Simulation summary

With HSE06 on r2SCAN geometries, we obtain for an In atom (with a share of the trapped electrons; neighbours O at 2.07, 2.15, 2.25 and 2.50 Å; nearest metal In at 2.86 Å; 2.55 Å from the defect) at interstitial H (charge -1; as a hydroxyl; nearest metals Zn at 2.5 Å, Zn at 2.5 Å, In at 2.6 Å, Ga at 2.7 Å and Ga at 2.9 Å) in low-density amorphous structure of InGaZnO4 at 5.53 grams per cubic centimetre (remark: such values missed their lab check, which had only other elements; a learned potential made the glass; metals trap two of the electrons, and in HSE06 such forms are almost never as stable as charge +1) a ¹¹⁵In C_Q of -360 MHz and a η (EFG) of 0.65.